Calculations on the beryllium-calcium pair ($\mathrm{Be_{Ga}}$–$\mathrm{Ca_{Ga}}$) in wurtzite GaN (net spin moment: 1 μB for charge +1, 0 μB for charge 0) with DD-r2SCAN (remark: such values missed their lab check) yield an effective phonon energy at charge +1, +1/0 configuration coordinate of 48 meV, a Franck–Condon relaxation energy in charge state 0 after a vertical transition from charge state +1 of 1.13 eV, a Huang–Rhys factor in charge state 0, starting from the geometry of charge state +1 of 24, an effective phonon energy at charge 0, +1/0 configuration coordinate of 45 meV and a FWHM at 0 K of the luminescence from electron capture by a centre of charge +1 of 0.57 eV.
With DD-r2SCAN, we obtain for the aluminum-oxygen pair ($\mathrm{Al_{Si}}$–$\mathrm{O_{i}}$) in c-Si (net spin moment: 1 μB for charge 0, 0 μB for charge -1) (remark: one charge is never the lowest (negative U); such values missed their lab check) an effective phonon energy at charge 0, 0/-1 configuration coordinate of 23 meV, a Franck–Condon relaxation energy in charge state -1 after a vertical transition from charge state 0 of 0.23 eV, a Huang–Rhys factor in charge state -1, starting from the geometry of charge state 0 of 7.3, an effective phonon energy at charge -1, 0/-1 configuration coordinate of 32 meV and a FWHM at 0 K of the luminescence from electron capture by a centre of charge 0 of 0.21 eV.
With r2SCAN meta-GGA, we obtain for N on O's site next to interstitial H in bixbyite In2O3 (Ia-3) (net spin 1 μB at charge +1 and 0 μB at charge 0, in a metastable form at charge +1) (remark: one charge is never the lowest (negative U); such values missed their lab check) an effective phonon energy at charge +1, +1/0 configuration coordinate of 27 meV, a Franck–Condon relaxation energy in charge state 0 after a vertical transition from charge state +1 of 0.71 eV, a Huang–Rhys factor in charge state 0, starting from the geometry of charge state +1 of 18, an effective phonon energy at charge 0, +1/0 configuration coordinate of 33 meV and a FWHM at 0 K of the luminescence from electron capture by a centre of charge +1 of 0.44 eV.
Calculations on the aluminum-gallium pair ($\mathrm{Al_{Ge}}$–$\mathrm{Ga_{Ge}}$) in diamond-cubic Ge (net spin moment: 1 μB for charge -1, 0 μB for charge -2) with HISS (remark: the pair isn't bound at some charges; such values missed their lab check) yield an effective phonon energy at charge -1, -1/-2 configuration coordinate of 18 meV, a Franck–Condon relaxation energy in charge state -2 after a vertical transition from charge state -1 of 0.22 eV, a Huang–Rhys factor in charge state -2, starting from the geometry of charge state -1 of 10, an effective phonon energy at charge -2, -1/-2 configuration coordinate of 22 meV and a FWHM at 0 K of the luminescence from electron capture by a centre of charge -1 of 0.16 eV.
With DD-r2SCAN, we obtain for chlorine substituting for oxygen ($\mathrm{Cl_{O}}$) in monoclinic O$_2$Zr (O site with 3 Zr ligands, mean bond length 2.09 Å, net spin moment 0 μB when the charge is +3 and 1 μB when it is +2, metastable geometry at charge +2) (remark: it has rearranged away from the named sites; the same atoms are lower as another defect; one charge is never the lowest (negative U); one vibration describes it poorly; such values missed their lab check) an effective phonon energy at charge +3, +3/+2 configuration coordinate of 41 meV, a Huang–Rhys factor in charge state +2, starting from the geometry of charge state +3 of 120, an effective phonon energy at charge +2, +3/+2 configuration coordinate of 29 meV and a FWHM at 0 K of the luminescence from electron capture by a centre of charge +3 of 0.81 eV.
With DD-r2SCAN, we obtain for the beryllium-vacancy pair ($\mathrm{Be_{Ga}}$–$\mathrm{Vac_{Ga}}$) in zinc-blende AsGa (F$\bar{4}$3m, cubic) (total magnetization (μB): 0 for q = 0, 1 for q = -1, metastable minimum for q = -1) (remark: the same atoms are lower as another defect; the spin is unsure; may be a broken-symmetry spin state; such values missed their lab check) an effective phonon energy at charge 0, 0/-1 configuration coordinate of 10 meV, a Franck–Condon relaxation energy in charge state -1 after a vertical transition from charge state 0 of 0.21 eV, a Huang–Rhys factor in charge state -1, starting from the geometry of charge state 0 of 17, an effective phonon energy at charge -1, 0/-1 configuration coordinate of 12 meV and a FWHM at 0 K of the luminescence from electron capture by a centre of charge 0 of 0.08 eV.
Calculations on N on O's site in rutile SnO2 (P42/mnm) (net spin 2 μB at charge +1 and 1 μB at charge 0) with HSE06 hybrid DFT (remark: one charge is never the lowest (negative U); such values missed their lab check) yield an effective phonon energy at charge +1, +1/0 configuration coordinate of 24 meV, a Franck–Condon relaxation energy in charge state 0 after a vertical transition from charge state +1 of 1.33 eV, a Huang–Rhys factor in charge state 0, starting from the geometry of charge state +1 of 34, an effective phonon energy at charge 0, +1/0 configuration coordinate of 35 meV and a FWHM at 0 K of the luminescence from electron capture by a centre of charge +1 of 0.56 eV.
Calculations on lanthanum substituting for zirconium ($\mathrm{La_{Zr}}$) in ordered Hf$_{0.5}$Zr$_{0.5}$O$_2$ (Pc, monoclinic) (net spin moment: 3 μB for charge +2, 2 μB for charge +1) with r2SCAN meta-GGA (remark: the same atoms are lower as another defect; the spin is unsure; one charge would lose its carrier to a band; such values missed their lab check) yield an effective phonon energy at charge +2, +2/+1 configuration coordinate of 23 meV, a Franck–Condon relaxation energy in charge state +1 after a vertical transition from charge state +2 of 0.85 eV, a Huang–Rhys factor in charge state +1, starting from the geometry of charge state +2 of 22, an effective phonon energy at charge +1, +2/+1 configuration coordinate of 30 meV and a FWHM at 0 K of the luminescence from electron capture by a centre of charge +2 of 0.39 eV.
With r2SCAN meta-GGA, we obtain for the nitrogen-nitrogen pair ($\mathrm{N_{C}}$–$\mathrm{N_{i}}$) in 4H-CSi (P6$_3$mc, hexagonal) (at the h site of C, total magnetic moment 1 μ_B for q = +1 and 0 μ_B for q = 0, metastable configuration for q = +1) (remark: one charge would lose its carrier to a band; such values missed their lab check) an effective phonon energy at charge +1, +1/0 configuration coordinate of 59 meV, a Franck–Condon relaxation energy in charge state 0 after a vertical transition from charge state +1 of 0.47 eV, a Huang–Rhys factor in charge state 0, starting from the geometry of charge state +1 of 6.5, an effective phonon energy at charge 0, +1/0 configuration coordinate of 66 meV and a FWHM at 0 K of the luminescence from electron capture by a centre of charge +1 of 0.45 eV.
With r2SCAN meta-GGA, we obtain for the magnesium-titanium pair ($\mathrm{Mg_{Hf}}$–$\mathrm{Ti_{Hf}}$) in baddeleyite-type HfO$_2$ (total magnetization (μB): 0 for q = 0, 1 for q = -1, metastable minimum for q = -1) (remark: one charge is never the lowest (negative U); one vibration describes it poorly; such values missed their lab check) an effective phonon energy at charge 0, 0/-1 configuration coordinate of 72 meV, a Huang–Rhys factor in charge state -1, starting from the geometry of charge state 0 of 90 and an effective phonon energy at charge -1, 0/-1 configuration coordinate of 33 meV.
Calculations on a vacancy of Cd in zinc-blende CdTe (F-43m) (net spin 0 μB at charge 0 and 1 μB at charge -1) with HISS (remark: one charge is never the lowest (negative U); one vibration describes it poorly; such values missed their lab check) yield an effective phonon energy at charge 0, 0/-1 configuration coordinate of 18 meV, a Huang–Rhys factor in charge state -1, starting from the geometry of charge state 0 of 110 and an effective phonon energy at charge -1, 0/-1 configuration coordinate of 14 meV.
Calculations on carbon substituting for oxygen ($\mathrm{C_{O}}$) in B1 MgO (total magnetization (μB): 1 for q = +3, 2 for q = +2, metastable minimum for q = +3) with r2SCAN meta-GGA (remark: it has rearranged away from the named sites; one charge is never the lowest (negative U); one vibration describes it poorly; such values missed their lab check) yield an effective phonon energy at charge +3, +3/+2 configuration coordinate of 23 meV, a Huang–Rhys factor in charge state +2, starting from the geometry of charge state +3 of 69, an effective phonon energy at charge +2, +3/+2 configuration coordinate of 30 meV and a FWHM at 0 K of the luminescence from electron capture by a centre of charge +3 of 0.59 eV.
With r2SCAN meta-GGA, we obtain for a titanium vacancy defect ($\mathrm{Vac_{Ti}}$) in rutile O$_2$Ti (P4$_2$/mnm, tetragonal) (net spin moment: 1 μB for charge -3, 0 μB for charge -4) (remark: one charge is never the lowest (negative U); one charge would lose its carrier to a band; depends on the cell's size; such values missed their lab check) an effective phonon energy at charge -3, -3/-4 configuration coordinate of 28 meV, a Franck–Condon relaxation energy in charge state -4 after a vertical transition from charge state -3 of 1.21 eV, a Huang–Rhys factor in charge state -4, starting from the geometry of charge state -3 of 29, an effective phonon energy at charge -4, -3/-4 configuration coordinate of 37 meV and a FWHM at 0 K of the luminescence from electron capture by a centre of charge -3 of 0.61 eV.
Calculations on scandium substituting for cerium ($\mathrm{Sc_{Ce}}$) in ceria (CeO$_2$) (Fm$\bar{3}$m, cubic) (net spin moment: 1 μB for charge 0, 0 μB for charge -1) with r2SCAN meta-GGA (remark: such values missed their lab check) yield an effective phonon energy at charge 0, 0/-1 configuration coordinate of 27 meV, a Franck–Condon relaxation energy in charge state -1 after a vertical transition from charge state 0 of 1.12 eV, a Huang–Rhys factor in charge state -1, starting from the geometry of charge state 0 of 31, an effective phonon energy at charge -1, 0/-1 configuration coordinate of 33 meV and a FWHM at 0 K of the luminescence from electron capture by a centre of charge 0 of 0.52 eV.
Calculations on Mg on Al's site in theta-Al2O3 (C2/m) (on the Al site with 6 O neighbours at a mean 1.93 Å, net spin 1 μB at charge 0 and 0 μB at charge -1) with HISS (remark: such values missed their lab check) yield an effective phonon energy at charge 0, 0/-1 configuration coordinate of 56 meV, a Franck–Condon relaxation energy in charge state -1 after a vertical transition from charge state 0 of 1.63 eV, a Huang–Rhys factor in charge state -1, starting from the geometry of charge state 0 of 24, an effective phonon energy at charge -1, 0/-1 configuration coordinate of 63 meV and a FWHM at 0 K of the luminescence from electron capture by a centre of charge 0 of 0.79 eV.
With HSE06 hybrid DFT, we obtain for sodium substituting for indium ($\mathrm{Na_{In}}$) in ZB InP (net spin moment: 0 μB for charge 0, 1 μB for charge -1) (remark: the spin is unsure; one vibration describes it poorly; such values missed their lab check) an effective phonon energy at charge 0, 0/-1 configuration coordinate of 30 meV and an effective phonon energy at charge -1, 0/-1 configuration coordinate of 25 meV.